With r2SCAN meta-GGA, we obtain for Sn at the Σ3 symmetric tilt boundary with (112) boundary plane and [1-10] tilt axis in fcc Rh (on a Rh site at a distance of 3.6 Å from the grain boundary plane, 1 solute atom per 0.71 nm² of boundary) (remark: this method missed its lab check) a segregation energy relative to a substitutional site in bulk Rh (negative = favorable segregation) of 0.01 eV.

With r2SCAN meta-GGA, we obtain for S at the coincidence interface of Rh(111) with Ta-terminated WC-type TaN(0001) (one solute atom per 1.00 nm², matched at 16:13 surface cells, rotated by 13.9°, TaN strained by 1.5% and 1.5%) (remark: not checked against measurements; an idealized interface, with no sites tried inside the TaN) a min E_seg vs. substitutional solute in bulk Rh (E_seg < 0: segregation favored) of -0.69 eV.